First-principles data

We ran r2SCAN meta-GGA on Al5Ge3 (space group Cmcm, no. 63) and found that its bulk modulus is 75 GPa.
We ran HSE06 hybrid DFT on ordered In0.25Ga0.75As (space group Pmn21, no. 31) and found that its computed least direct gap is 1.02 eV. When In0.25Ga0.75As (alloy, F-43m) is measured, the band gap is 1.18 eV (film, strained on GaAs, optical measurement).